Computed values

Co₂₁Ge₂B₆ (111) [Fm-3m], Ge termination above 3 B
functional: DFT-r2SCAN
workfunction: 5.19 eV